Calculated properties

Formula & Space group & Functional & Formation energy per atom [eV per atom] \\
\hline
CaLa₄Cu₆S₁₀ (calcium lanthanum copper sulfide) & No. 2 & DFT (r2SCAN) & -1.56 \\
Mn₅Fe₅C₄ (manganese iron carbide) & No. 1 & DFT (r2SCAN) & 0.08 \\
Sr₂C₃ (strontium carbide) & No. 43 & DFT (r2SCAN) & -0.15 \\
C₆H₁₀Cl₆N₄Sn & No. 14 & r2SCAN+rVV10 & -0.48 \\